According to rev-vdW-DF2, the band of the Hf-N stretch of N bonded to two C and Hf (mixed with the rock of CH3 bonded to N; symmetric N-C stretch of CH3 bonded to N; the higher in wavenumber of 2 such; one mode per cell) at the reacting site after the step O-H* + HfCp(NMe2)3 → O-Hf(C5H5)(NMe2)2* + HNMe2 on alpha-cristobalite SiO₂ (101) surface carrying 4.9 × 10¹⁴ single silanols/cm² (computational cell 1.6 nm² in area) (remark: such values missed their lab check in r2SCAN+rVV10; the product may have lower forms) has a harmonic vibrational wavenumber ν̃ of 532 cm^-1.